Compound  Symmetry  Theory  Cell volume per atom [A^3/atom]
Ni4Co2PtIrSi8  Cm, no. 8  MACE-MPA-0 (machine-learned potential)  12.7